Computed values

crystal  space group  method  formation energy from the elements [eV/atom]
ordered Sn0.25Si0.75  Pmma  revPBE  0.1